{"compound": "θ-Al2O3", "space_group": "C2/m", "system": "complex of the aluminum vacancy and a nitrogen atom occupying an oxygen lattice site, charge +1, spin 1/2, on the Al site with 4 O at a mean 1.77 Å and the O site with 3 Al at a mean 1.83 Å, about C1 symmetry, nucleus: O with 3 Al at 1.76 to 1.89 Å, 2.48 Å from the atom with the most spin", "method": "r²SCAN on HSE06 geometries", "remark": "in a test radical the isotropic part was over 25% off the all-electron value", "isotropic ¹⁷O hyperfine coupling a [MHz]": -5.30, "axial ¹⁷O hyperfine coupling b (A∥ = a + 2b) [MHz]": -2.09}
{"compound": "alpha-quartz GeO2", "space_group": "P3121", "system": "magnesium atom occupying a germanium lattice site, charge +1, spin 3/2, about C2 symmetry, nucleus: O with 1 Ge at 1.82 Å and 1 Mg at 1.97 Å, with the most spin, mean of 2 alike", "method": "PBEsol on HSE06 geometries", "remark": "a lower, rearranged state exists; the ground state is unsure", "isotropic ¹⁷O hyperfine coupling a [MHz]": -6.73, "axial ¹⁷O hyperfine coupling b (A∥ = a + 2b) [MHz]": -33.8, "quadrupole coupling eQVzz/h of ¹⁷O [MHz]": -9.99, "net spin on the atom (in its Voronoi cell) [electrons]": 0.714}
{"compound": "baddeleyite-type HfO2", "system": "complex of hydrogen in an interstitial position and a tungsten atom occupying a hafnium lattice site, charge 0, spin 1/2, about C1 symmetry, nucleus: O with 1 W at 2.01 Å, 2 Hf at 2.05 to 2.14 Å and 1 H at 2.18 Å, 2.01 Å from the atom with the most spin", "method": "PBEsol on HSE06 geometries", "isotropic ¹⁷O hyperfine coupling a [MHz]": 3.65, "axial ¹⁷O hyperfine coupling b (A∥ = a + 2b) [MHz]": -6.93, "quadrupole coupling eQVzz/h of ¹⁷O [MHz]": -2.59, "net spin on the atom (in its Voronoi cell) [electrons]": 0.057}
{"compound": "tetragonal SrTiO3", "system": "cadmium atom occupying a titanium lattice site, charge -1, spin 1/2, about C1 symmetry, nucleus: O with 1 Ti at 1.91 Å, 1 Cd at 2.22 Å and 2 Sr at 2.45 to 2.51 Å, 2.24 Å from the atom with the most spin", "method": "DD-PBE0 on HSE06 geometries", "remark": "this charge is never the stable one; some of the distortion may be the host's own", "isotropic ¹⁷O hyperfine coupling a [MHz]": -36.6, "axial ¹⁷O hyperfine coupling b (A∥ = a + 2b) [MHz]": -66.3, "quadrupole coupling eQVzz/h of ¹⁷O [MHz]": -8.38, "net spin on the atom (in its Voronoi cell) [electrons]": 0.411}
{"compound": "zircon-type HfSiO4", "system": "complex of silicon on the hafnium site and a boron atom occupying a silicon lattice site, charge -2, spin 1/2, about Cs symmetry, nucleus: O with 1 Si at 1.61 Å and 1 Hf at 2.10 Å, 2.37 Å from the atom with the most spin, mean of 2 alike", "method": "HSE06", "isotropic ¹⁷O hyperfine coupling a [MHz]": -83.0, "axial ¹⁷O hyperfine coupling b (A∥ = a + 2b) [MHz]": -6.05, "quadrupole coupling eQVzz/h of ¹⁷O [MHz]": -3.37, "field-gradient asymmetry η": 0.52, "net spin on the atom (in its Voronoi cell) [electrons]": 0.055, "net s spin on the atom (in its PAW sphere) [electrons]": 0.009}
{"compound": "A-type La2O3", "system": "manganese atom occupying a lanthanum lattice site, charge +1, spin 3/2, about Cs symmetry, nucleus: O with 1 Mn at 1.76 Å and 3 La at 2.41 to 2.44 Å, 1.76 Å from the atom with the most spin", "method": "r²SCAN on HSE06 geometries", "remark": "this charge is never the stable one; in a test radical the isotropic part was over 25% off the all-electron value", "isotropic ¹⁷O hyperfine coupling a [MHz]": -3.09, "axial ¹⁷O hyperfine coupling b (A∥ = a + 2b) [MHz]": 5.83}
{"compound": "ZnO", "system": "complex of the oxygen vacancy and a sodium atom occupying a zinc lattice site, charge 0, spin 1/2, about Cs symmetry, nucleus: O with 4 Zn at 1.94 to 1.99 Å, 1.94 Å from the atom with the most spin, mean of 2 alike", "method": "r²SCAN on HSE06 geometries", "remark": "this charge is never the stable one; in a test radical the isotropic part was over 25% off the all-electron value", "isotropic ¹⁷O hyperfine coupling a [MHz]": -20.9, "axial ¹⁷O hyperfine coupling b (A∥ = a + 2b) [MHz]": -4.35}
{"compound": "monoclinic ZrO2", "space_group": "P21/c", "system": "Al on Zr's site next to Si on Zr's site, charge 0, spin 1/2, about C1 symmetry, nucleus: O with 1 Si at 1.66 Å and 2 Zr at 2.21 to 2.78 Å, 2.12 Å from the atom with the most spin", "method": "PBEsol on HSE06 geometries", "remark": "a lower, rearranged state exists", "isotropic ¹⁷O hyperfine coupling a [MHz]": -52.6, "axial ¹⁷O hyperfine coupling b (A∥ = a + 2b) [MHz]": -58.9, "quadrupole coupling eQVzz/h of ¹⁷O [MHz]": 5.31, "net spin on the atom (in its Voronoi cell) [electrons]": 0.369}
{"compound": "α-quartz SiO2", "space_group": "P3221", "system": "rhenium atom occupying a silicon lattice site, charge 0, spin 1/2, about C2 symmetry, nucleus: O with 2 Si at 1.61 Å, 4.25 Å from the atom with the most spin, mean of 2 alike", "method": "r²SCAN on HSE06 geometries", "remark": "in a test radical the isotropic part was over 25% off the all-electron value", "isotropic ¹⁷O hyperfine coupling a [MHz]": -0.81, "axial ¹⁷O hyperfine coupling b (A∥ = a + 2b) [MHz]": -0.24}
{"compound": "MgO", "system": "complex of the magnesium vacancy and a titanium atom occupying a magnesium lattice site, charge -1, spin 1/2, about Cs symmetry, nucleus: O with 6 Mg at 2.08 to 2.14 Å, 4.69 Å from the atom with the most spin, mean of 2 alike", "method": "PBEsol on HSE06 geometries", "isotropic ¹⁷O hyperfine coupling a [MHz]": -0.75, "axial ¹⁷O hyperfine coupling b (A∥ = a + 2b) [MHz]": -0.18, "quadrupole coupling eQVzz/h of ¹⁷O [MHz]": 0.28, "net spin on the atom (in its Voronoi cell) [electrons]": 0.001}
{"compound": "bixbyite Y2O3", "system": "chlorine atom occupying an oxygen lattice site, charge 0, spin 1/2, about C1 symmetry, nucleus: O with 4 Y at 2.23 to 2.29 Å, 3.87 Å from the atom with the most spin", "method": "PBEsol on HSE06 geometries", "isotropic ¹⁷O hyperfine coupling a [MHz]": -12.4, "axial ¹⁷O hyperfine coupling b (A∥ = a + 2b) [MHz]": -2.13, "quadrupole coupling eQVzz/h of ¹⁷O [MHz]": -0.55, "net spin on the atom (in its Voronoi cell) [electrons]": 0.046}
{"compound": "beta-Ga2O3", "system": "complex of a sulfur atom occupying an oxygen lattice site and an iron atom occupying a gallium lattice site, charge 0, spin 5/2, on the O site with 3 Ga at a mean 1.91 Å and the Ga site with 6 O at a mean 2.00 Å, about C1 symmetry, nucleus: O with 3 Ga at 1.86 to 2.10 Å and 1 Fe at 2.15 Å, 2.15 Å from the atom with the most spin", "method": "HSE06", "isotropic ¹⁷O hyperfine coupling a [MHz]": -10.3, "axial ¹⁷O hyperfine coupling b (A∥ = a + 2b) [MHz]": -2.55, "quadrupole coupling eQVzz/h of ¹⁷O [MHz]": -2.28, "field-gradient asymmetry η": 0.32, "net spin on the atom (in its Voronoi cell) [electrons]": 0.072, "net s spin on the atom (in its PAW sphere) [electrons]": 0.006}
{"compound": "HfZrO4", "space_group": "Pc", "system": "complex of an yttrium atom occupying a zirconium lattice site and an yttrium atom occupying a hafnium lattice site, polar orthorhombic phase, Hf and Zr in alternate (001) planes, charge -1, spin 1/2, about C1 symmetry, nucleus: O with 2 Hf at 2.05 to 2.28 Å and 1 Zr at 2.18 Å, 2.36 Å from the atom with the most spin", "method": "r²SCAN on HSE06 geometries", "remark": "this charge is never the stable one; in a test radical the isotropic part was over 25% off the all-electron value", "isotropic ¹⁷O hyperfine coupling a [MHz]": -48.4, "axial ¹⁷O hyperfine coupling b (A∥ = a + 2b) [MHz]": -44.9}
{"compound": "cassiterite (SnO2)", "system": "technetium atom occupying a tin lattice site, charge +2, spin 1/2, about D2h symmetry, nucleus: O with 3 Sn at 2.04 to 2.10 Å, 3.78 Å from the atom with the most spin, mean of 4 alike", "method": "DD-PBE0 on HSE06 geometries", "isotropic ¹⁷O hyperfine coupling a [MHz]": -6.54, "axial ¹⁷O hyperfine coupling b (A∥ = a + 2b) [MHz]": -1.87, "quadrupole coupling eQVzz/h of ¹⁷O [MHz]": 6.87, "net spin on the atom (in its Voronoi cell) [electrons]": 0.010}
{"compound": "anatase TiO2", "space_group": "I41/amd", "system": "complex of a nitrogen atom occupying an oxygen lattice site and a fluorine atom occupying an oxygen lattice site, charge +1, spin 1/2, about Cs symmetry, nucleus: O with 3 Ti at 1.91 to 2.00 Å, 2.79 Å from the atom with the most spin, mean of 2 alike", "method": "PBEsol on HSE06 geometries", "remark": "this charge is never the stable one", "isotropic ¹⁷O hyperfine coupling a [MHz]": -7.78, "axial ¹⁷O hyperfine coupling b (A∥ = a + 2b) [MHz]": -6.59, "quadrupole coupling eQVzz/h of ¹⁷O [MHz]": -0.69, "net spin on the atom (in its Voronoi cell) [electrons]": 0.043}